Relaxed structures from a DFT study of C on Ge's site at the perfect screw dislocation in Ge (Fd-3m)

They can include metastable forms and reference structures, such as a clean host or a free molecule. Learned potentials proposed many of the starting structures, and made any amorphous part.

The defect in the dipole's cell (CGe575), relaxed in r2SCAN:
576
Lattice="21.2816 -19.7002 2.0054 20.7081 19.7002 -2.014 0 0 16.0607" pbc="T T T"
Ge 30.171 10.242 -1.001
Ge 27.838 9.466 -0.768
Ge 13.867 6.907 -0.66
Ge 13.87 9.366 -0.724
Ge 16.188 10.208 -0.583
Ge 23.179 10.275 -0.563
Ge 25.489 13.585 -0.604
Ge 18.556 6.138 -0.487
Ge 25.541 6.134 -0.53
Ge 20.871 6.98 -0.476
Ge 20.859 9.44 -0.521
Ge 16.185 12.669 -0.548
Ge 23.169 12.739 -0.511
Ge 18.501 13.507 -0.47
Ge 25.567 3.65 -0.366
Ge 18.592 3.681 -0.341
Ge 18.473 15.966 -0.333
Ge 20.781 16.818 -0.31
Ge 20.713 19.275 -0.052
Ge 16.46 0.381 -0.031
Ge 40.804 0.401 0.007
Ge 23.386 0.451 -0.033
Ge 14.2 -0.473 0.051
Ge 5.838 0.47 0.086
Ge 27.69 -0.269 0.257
Ge 30.006 0.56 0.299
Ge 25.755 -3.671 0.406
Ge 14.12 -2.938 0.374
Ge 5.715 2.919 0.374
Ge 36.069 3.627 0.403
Ge 33.75 2.765 0.532
Ge 28.037 -2.752 0.603
Ge 8.048 3.671 0.629
Ge 11.828 -6.299 0.748
Ge 11.84 -3.878 0.669
Ge 8.045 6.152 0.732
Ge 30.451 -6.953 0.87
Ge 31.323 6.927 0.882
Ge 10.356 9.428 1.008
Ge 31.343 9.4 0.953
Ge 9.474 -6.995 1.086
Ge 10.359 6.959 1.089
Ge 32.769 -6.162 1.23
Ge 28.959 6.205 1.218
Ge 12.694 10.198 1.236
Ge 32.764 -3.682 1.335
Ge 28.924 3.759 1.304
Ge 26.679 10.282 1.288
Ge 26.676 12.752 1.349
Ge 7.065 -2.778 1.441
Ge 12.756 2.801 1.405
Ge 15.051 6.11 1.398
Ge 17.362 9.403 1.442
Ge 24.355 9.456 1.426
Ge 15.009 13.486 1.447
Ge 22.044 6.162 1.538
Ge 17.372 6.943 1.492
Ge 24.363 6.993 1.458
Ge 19.68 10.242 1.486
Ge 19.668 12.701 1.532
Ge 21.984 13.54 1.521
Ge 4.75 -3.646 1.565
Ge 35.097 -2.933 1.591
Ge 26.69 2.579 1.637
Ge 15.075 3.647 1.55
Ge 10.761 -0.567 1.676
Ge 19.769 2.858 1.702
Ge 22.076 3.703 1.676
Ge 21.949 15.999 1.666
Ge 34.952 -0.485 1.885
C 26.661 0.472 1.874
Ge 17.557 -0.453 2.036
Ge 24.743 -0.257 1.974
Ge 2.289 0.436 1.99
Ge 12.979 0.372 1.965
Ge 19.862 0.405 1.98
Ge 37.281 0.374 1.99
Ge 6.975 -0.342 2.117
Ge 20.037 -16.843 2.276
Ge 22.343 -15.987 2.298
Ge 22.291 -3.634 2.296
Ge 17.6 -2.91 2.277
Ge 24.617 -2.756 2.335
Ge 22.319 -13.527 2.434
Ge 19.98 -6.973 2.438
Ge 22.302 -6.111 2.445
Ge 15.291 -3.758 2.383
Ge 37.25 2.823 2.358
Ge 4.543 3.739 2.388
Ge 17.659 -12.758 2.477
Ge 24.634 -12.686 2.51
Ge 17.657 -10.293 2.529
Ge 24.632 -10.225 2.543
Ge 19.978 -9.442 2.483
Ge 15.3 -6.217 2.523
Ge 15.336 -13.603 2.571
Ge 26.952 -6.923 2.618
Ge 10.629 -2.894 2.615
Ge 12.974 -9.514 2.737
Ge 26.948 -9.38 2.684
Ge 12.985 -7.058 2.742
Ge 29.29 -3.647 2.696
Ge 32.545 3.65 2.668
Ge 29.285 -6.12 2.82
Ge 9.201 3.007 2.764
Ge 32.544 6.113 2.809
Ge 30.063 0.615 2.887
Ge 9.106 0.597 3.049
Ge 30.173 10.254 3.017
Ge 33.977 -7.048 3.234
Ge 8.3 -6.135 3.164
Ge 30.199 3.01 3.219
Ge 11.548 6.119 3.17
Ge 8.318 -3.659 3.284
Ge 11.553 3.647 3.314
Ge 27.847 6.997 3.285
Ge 13.862 9.403 3.298
Ge 27.845 9.462 3.27
Ge 31.598 -2.893 3.362
Ge 25.546 6.13 3.43
Ge 13.873 6.936 3.363
Ge 16.189 10.216 3.433
Ge 23.176 10.266 3.447
Ge 25.485 13.572 3.397
Ge 18.548 6.131 3.525
Ge 20.865 6.973 3.533
Ge 20.855 9.432 3.49
Ge 16.178 12.675 3.467
Ge 23.167 12.729 3.499
Ge 18.494 13.516 3.547
Ge 36.275 -3.755 3.592
Ge 3.545 -2.841 3.634
Ge 27.788 -0.18 3.573
Ge 16.269 2.82 3.617
Ge 25.554 3.649 3.573
Ge 38.584 -2.912 3.697
Ge 23.231 2.889 3.716
Ge 18.581 3.671 3.667
Ge 18.467 15.976 3.686
Ge 20.774 16.823 3.71
Ge 38.524 -0.454 3.937
Ge 23.395 0.443 3.927
Ge 3.379 -0.396 3.987
Ge 21.084 -0.418 3.98
Ge 16.324 0.373 3.987
Ge 33.908 0.368 4.015
Ge 40.828 0.4 3.992
Ge 20.689 19.278 3.99
Ge 14.001 -0.488 4.099
Ge 5.638 0.457 4.068
Ge 23.52 -16.81 4.277
Ge 18.858 -16.029 4.32
Ge 18.779 -3.724 4.297
Ge 21.088 -2.868 4.27
Ge 31.677 -0.571 4.308
Ge 18.799 -6.182 4.437
Ge 25.746 -3.633 4.404
Ge 14.117 -2.937 4.388
Ge 5.713 2.921 4.391
Ge 36.06 3.642 4.431
Ge 18.832 -13.567 4.463
Ge 25.807 -13.503 4.52
Ge 21.149 -12.719 4.451
Ge 21.143 -10.256 4.493
Ge 23.461 -9.411 4.533
Ge 16.483 -7.025 4.516
Ge 23.459 -6.945 4.48
Ge 28.007 -2.666 4.462
Ge 14.165 -12.784 4.626
Ge 16.482 -9.485 4.551
Ge 25.776 -6.101 4.578
Ge 11.783 -3.69 4.645
Ge 33.738 2.8 4.579
Ge 28.128 -12.686 4.695
Ge 14.167 -10.33 4.694
Ge 28.128 -10.228 4.708
Ge 11.782 -6.171 4.749
Ge 7.992 3.86 4.686
Ge 8.001 6.281 4.763
Ge 30.462 -6.981 4.891
Ge 31.356 6.952 4.887
Ge 30.455 -9.443 4.965
Ge 10.362 9.434 5.027
Ge 31.358 9.418 4.963
Ge 9.468 -6.977 5.109
Ge 10.355 6.972 5.1
Ge 32.816 -6.293 5.227
Ge 29.043 6.146 5.249
Ge 32.819 -3.873 5.306
Ge 12.691 10.215 5.282
Ge 26.662 10.302 5.297
Ge 7.075 -2.819 5.421
Ge 29.04 3.668 5.353
Ge 15.051 6.093 5.411
Ge 24.355 9.437 5.426
Ge 26.66 12.761 5.366
Ge 12.766 2.765 5.452
Ge 22.039 6.166 5.549
Ge 17.371 6.938 5.508
Ge 24.366 6.965 5.452
Ge 17.362 9.4 5.456
Ge 19.683 10.24 5.498
Ge 19.672 12.702 5.542
Ge 15.011 13.487 5.472
Ge 21.991 13.543 5.532
Ge 4.756 -3.666 5.566
Ge 35.1 -2.939 5.601
Ge 26.704 2.922 5.622
Ge 15.084 3.625 5.568
Ge 9.075 0.55 5.693
Ge 19.757 2.858 5.711
Ge 22.058 3.712 5.693
Ge 21.96 16.006 5.677
Ge 26.808 0.477 5.806
Ge 35.158 -0.475 5.918
Ge 19.873 0.403 5.941
Ge 17.575 -0.452 5.986
Ge 6.858 -0.39 5.981
Ge 24.505 -0.381 5.997
Ge 37.422 0.375 6.004
Ge 12.862 0.328 6.128
Ge 2.284 0.434 6.058
Ge 20.044 -16.845 6.286
Ge 22.351 -15.994 6.308
Ge 22.253 -3.684 6.318
Ge 17.6 -2.906 6.278
Ge 22.326 -13.533 6.446
Ge 15.293 -3.756 6.399
Ge 24.563 -2.829 6.359
Ge 37.273 2.82 6.363
Ge 4.54 3.741 6.401
Ge 17.655 -12.757 6.496
Ge 24.641 -12.688 6.524
Ge 17.651 -10.295 6.545
Ge 19.969 -9.452 6.501
Ge 19.964 -6.992 6.456
Ge 15.306 -6.215 6.528
Ge 22.279 -6.145 6.463
Ge 15.335 -13.597 6.598
Ge 24.633 -10.228 6.556
Ge 26.952 -6.942 6.623
Ge 29.246 -3.613 6.634
Ge 9.204 2.875 6.631
Ge 12.981 -9.495 6.72
Ge 26.959 -9.41 6.691
Ge 12.983 -7.035 6.705
Ge 32.504 3.642 6.715
Ge 29.266 -6.099 6.804
Ge 10.631 -3.022 6.779
Ge 32.524 6.115 6.834
Ge 31.707 -0.611 6.955
Ge 30.175 10.251 7.029
Ge 10.734 -0.612 7.064
Ge 8.28 -6.132 7.188
Ge 31.605 -3.02 7.226
Ge 11.528 6.116 7.18
Ge 33.971 -7.027 7.302
Ge 8.279 -3.661 7.331
Ge 11.514 3.64 7.3
Ge 27.837 7.028 7.254
Ge 13.87 9.366 7.307
Ge 27.841 9.478 7.258
Ge 30.196 2.878 7.383
Ge 13.868 6.907 7.372
Ge 16.188 10.208 7.449
Ge 25.49 13.583 7.423
Ge 18.559 6.137 7.54
Ge 25.526 6.191 7.473
Ge 20.86 9.44 7.507
Ge 23.184 10.265 7.455
Ge 16.184 12.669 7.483
Ge 23.172 12.732 7.511
Ge 36.272 -3.756 7.605
Ge 3.566 -2.844 7.639
Ge 16.285 2.827 7.643
Ge 25.535 3.739 7.623
Ge 20.874 6.981 7.551
Ge 18.5 13.508 7.561
Ge 38.577 -2.91 7.722
Ge 23.228 2.894 7.717
Ge 18.59 3.679 7.687
Ge 18.471 15.967 7.698
Ge 20.78 16.817 7.722
Ge 33.84 0.326 7.881
Ge 38.516 -0.456 8.003
Ge 3.517 -0.394 8.009
Ge 20.989 -0.42 8.007
Ge 27.849 -0.385 7.983
Ge 16.472 0.381 7.986
Ge 23.285 0.439 7.955
Ge 40.802 0.401 8.035
Ge 20.709 19.274 7.979
Ge 14.208 -0.471 8.073
Ge 5.837 0.47 8.116
Ge 23.514 -16.807 8.303
Ge 18.87 -16.023 8.33
Ge 18.762 -3.724 8.311
Ge 21.068 -2.873 8.285
Ge 30.057 0.554 8.323
Ge 25.75 -3.657 8.43
Ge 14.124 -2.935 8.402
Ge 5.715 2.921 8.404
Ge 36.07 3.625 8.432
Ge 18.839 -13.565 8.474
Ge 25.809 -13.5 8.544
Ge 21.153 -12.72 8.462
Ge 21.143 -10.261 8.506
Ge 23.46 -9.418 8.548
Ge 16.469 -7.028 8.534
Ge 23.452 -6.958 8.496
Ge 18.785 -6.184 8.452
Ge 14.149 -12.774 8.647
Ge 16.475 -9.488 8.569
Ge 25.771 -6.119 8.588
Ge 28.065 -2.806 8.571
Ge 33.755 2.759 8.557
Ge 14.148 -10.305 8.707
Ge 11.843 -3.874 8.698
Ge 8.048 3.673 8.66
Ge 28.122 -12.661 8.761
Ge 28.124 -10.206 8.753
Ge 11.831 -6.295 8.778
Ge 8.045 6.154 8.762
Ge 30.454 -6.95 8.891
Ge 31.352 6.972 8.913
Ge 30.458 -9.422 8.977
Ge 10.352 9.44 9.043
Ge 31.361 9.433 8.985
Ge 9.476 -6.988 9.115
Ge 10.357 6.967 9.122
Ge 28.998 6.28 9.249
Ge 32.771 -6.161 9.258
Ge 28.987 3.862 9.329
Ge 12.694 10.199 9.267
Ge 26.68 10.286 9.318
Ge 32.768 -3.682 9.36
Ge 12.758 2.801 9.437
Ge 15.054 6.109 9.429
Ge 26.678 12.755 9.38
Ge 7.067 -2.779 9.47
Ge 17.376 6.942 9.523
Ge 24.358 7.01 9.49
Ge 17.364 9.402 9.472
Ge 24.353 9.468 9.456
Ge 19.682 10.242 9.515
Ge 15.008 13.487 9.479
Ge 21.988 13.532 9.55
Ge 4.751 -3.647 9.594
Ge 35.102 -2.936 9.62
Ge 26.71 2.921 9.627
Ge 15.077 3.646 9.582
Ge 22.043 6.168 9.569
Ge 19.669 12.7 9.561
Ge 10.769 -0.566 9.708
Ge 19.762 2.858 9.732
Ge 22.067 3.709 9.709
Ge 21.951 15.993 9.696
Ge 34.975 -0.488 9.912
Ge 26.637 0.459 9.934
Ge 24.381 -0.397 10.019
Ge 2.285 0.436 10.021
Ge 12.991 0.372 9.995
Ge 19.847 0.405 10.01
Ge 37.294 0.375 10.02
Ge 17.549 -0.452 10.065
Ge 6.978 -0.343 10.145
Ge 20.037 -16.843 10.307
Ge 22.343 -15.986 10.328
Ge 22.238 -3.698 10.33
Ge 17.601 -2.909 10.306
Ge 15.293 -3.753 10.413
Ge 24.542 -2.843 10.37
Ge 37.253 2.824 10.389
Ge 4.543 3.74 10.418
Ge 22.319 -13.527 10.464
Ge 17.656 -12.766 10.508
Ge 24.634 -12.684 10.54
Ge 19.966 -9.46 10.513
Ge 19.956 -7 10.468
Ge 22.27 -6.155 10.476
Ge 15.335 -13.607 10.601
Ge 17.648 -10.304 10.559
Ge 24.633 -10.223 10.573
Ge 26.952 -6.916 10.646
Ge 15.305 -6.211 10.553
Ge 10.633 -2.892 10.646
Ge 26.949 -9.375 10.713
Ge 29.304 -3.64 10.718
Ge 32.544 3.64 10.696
Ge 12.988 -9.496 10.768
Ge 12.992 -7.045 10.772
Ge 29.288 -6.113 10.841
Ge 9.202 3.008 10.793
Ge 32.545 6.109 10.838
Ge 30.079 0.598 10.967
Ge 9.11 0.597 11.077
Ge 30.177 10.265 11.05
Ge 8.303 -6.131 11.195
Ge 30.194 3.006 11.25
Ge 11.549 6.121 11.199
Ge 33.975 -7.047 11.266
Ge 8.32 -3.656 11.314
Ge 11.554 3.647 11.344
Ge 27.846 7.017 11.321
Ge 13.863 9.403 11.329
Ge 27.847 9.477 11.306
Ge 31.614 -2.885 11.389
Ge 13.874 6.936 11.393
Ge 25.486 13.571 11.429
Ge 25.525 6.196 11.495
Ge 20.856 9.434 11.522
Ge 16.19 10.216 11.464
Ge 23.179 10.262 11.486
Ge 16.178 12.675 11.498
Ge 23.169 12.725 11.534
Ge 36.274 -3.755 11.626
Ge 25.54 3.741 11.627
Ge 18.551 6.13 11.557
Ge 20.866 6.976 11.566
Ge 18.495 13.515 11.578
Ge 38.583 -2.912 11.729
Ge 3.545 -2.843 11.664
Ge 16.27 2.819 11.65
Ge 23.236 2.894 11.737
Ge 18.582 3.67 11.703
Ge 18.466 15.975 11.718
Ge 20.775 16.82 11.74
Ge 27.957 -0.332 11.935
Ge 38.521 -0.454 11.975
Ge 3.378 -0.397 12.016
Ge 21.012 -0.421 12.049
Ge 16.335 0.374 12.029
Ge 23.291 0.44 12.011
Ge 33.953 0.369 12.049
Ge 40.826 0.399 12.026
Ge 20.69 19.276 12.022
Ge 14.01 -0.487 12.136
Ge 5.638 0.456 12.097
Ge 23.52 -16.809 12.308
Ge 18.769 -3.73 12.332
Ge 21.075 -2.876 12.307
Ge 31.734 -0.564 12.334
Ge 18.859 -16.029 12.351
Ge 25.74 -3.637 12.447
Ge 14.122 -2.937 12.42
Ge 5.713 2.921 12.421
Ge 18.832 -13.568 12.494
Ge 21.149 -12.721 12.483
Ge 21.14 -10.26 12.524
Ge 16.478 -7.029 12.548
Ge 23.452 -6.953 12.51
Ge 18.793 -6.188 12.469
Ge 36.063 3.644 12.462
Ge 25.807 -13.501 12.551
Ge 16.481 -9.489 12.583
Ge 23.459 -9.416 12.565
Ge 25.77 -6.104 12.606
Ge 28.053 -2.766 12.566
Ge 33.744 2.797 12.607
Ge 14.165 -12.787 12.658
Ge 28.128 -12.683 12.725
Ge 14.166 -10.332 12.725
Ge 28.127 -10.225 12.738
Ge 11.787 -3.687 12.677
Ge 7.992 3.86 12.715
Ge 11.786 -6.167 12.781
Ge 8.001 6.281 12.792
Ge 30.451 -6.952 12.935
Ge 31.354 6.947 12.916
Ge 30.449 -9.422 13.002
Ge 31.357 9.414 12.993
Ge 9.47 -6.968 13.143
Ge 10.354 6.975 13.129
Ge 10.36 9.438 13.056
Ge 32.815 -6.29 13.26
Ge 32.821 -3.871 13.337
Ge 29.039 6.143 13.277
Ge 12.691 10.217 13.312
Ge 26.66 10.305 13.335
Ge 29.036 3.663 13.383
Ge 15.051 6.093 13.441
Ge 26.659 12.763 13.401
Ge 7.076 -2.82 13.452
Ge 12.767 2.763 13.483
Ge 17.372 6.937 13.539
Ge 24.362 6.975 13.526
Ge 17.363 9.4 13.487
Ge 24.352 9.445 13.483
Ge 19.683 10.24 13.53
Ge 15.011 13.487 13.503
Ge 4.757 -3.667 13.597
Ge 35.1 -2.937 13.636
Ge 26.701 2.915 13.641
Ge 15.084 3.625 13.601
Ge 22.037 6.169 13.584
Ge 19.673 12.701 13.573
Ge 21.991 13.543 13.564
Ge 9.076 0.549 13.72
Ge 19.763 2.857 13.747
Ge 22.064 3.715 13.719
Ge 21.961 16.005 13.708
Ge 17.574 -0.452 14.047
Ge 35.158 -0.476 13.971
Ge 6.859 -0.39 14.011
Ge 24.509 -0.385 14.024
Ge 19.871 0.406 14.024
Ge 37.423 0.374 14.048
Ge 26.813 0.481 14.001
Ge 2.285 0.433 14.088
Ge 12.862 0.327 14.16
Ge 20.044 -16.846 14.318
Ge 22.35 -15.995 14.339
Ge 17.6 -2.907 14.317
Ge 15.293 -3.757 14.434
Ge 22.253 -3.687 14.35
Ge 24.563 -2.832 14.401
Ge 37.272 2.82 14.395
Ge 4.54 3.739 14.431
Ge 22.326 -13.534 14.478
Ge 17.657 -12.756 14.527
Ge 19.969 -9.452 14.533
Ge 19.963 -6.992 14.488
Ge 22.278 -6.146 14.494
Ge 15.337 -13.596 14.629
Ge 24.641 -12.689 14.556
Ge 17.651 -10.295 14.577
Ge 24.633 -10.228 14.589
Ge 15.307 -6.216 14.562
Ge 26.958 -9.412 14.721
Ge 12.983 -7.036 14.737
Ge 26.947 -6.945 14.654
Ge 29.241 -3.591 14.732
Ge 9.203 2.874 14.661
Ge 32.501 3.635 14.742
Ge 12.98 -9.498 14.752
Ge 10.63 -3.022 14.81
Ge 29.252 -6.082 14.866
Ge 32.519 6.106 14.862
Ge 31.665 -0.614 14.979
Ge 10.732 -0.612 15.094
Ge 8.28 -6.131 15.222
Ge 11.528 6.113 15.207
Ge 33.97 -7.026 15.333
Ge 31.612 -3.022 15.261
Ge 11.513 3.638 15.328
Ge 27.832 7.012 15.288
Ge 8.279 -3.661 15.364
Ge 30.189 2.869 15.41
Ge 36.271 -3.756 15.639
Ge 3.567 -2.845 15.67
Ge 16.286 2.827 15.675
Ge 23.237 2.891 15.739
Ge 38.577 -2.91 15.755
Ge 33.805 0.329 15.917
Ge 38.518 -0.457 16.042
Ge 3.519 -0.395 16.039
Ge 21.061 -0.412 16.074
Ge 23.514 -16.808 16.334
Ge 18.772 -3.718 16.346
Ge 21.081 -2.865 16.322
Ge 18.869 -16.023 16.362
Ge 18.839 -13.564 16.505
Ge 21.153 -12.72 16.494
Ge 21.144 -10.26 16.537
Ge 23.453 -6.958 16.526
Ge 18.791 -6.179 16.485
Ge 25.809 -13.501 16.575
Ge 16.475 -9.487 16.601
Ge 23.46 -9.417 16.58
Ge 16.473 -7.027 16.567
Ge 25.77 -6.129 16.62
Ge 14.145 -12.777 16.678
Ge 14.146 -10.308 16.739
Ge 28.122 -12.663 16.791
Ge 28.124 -10.209 16.784
Ge 30.457 -9.425 17.01
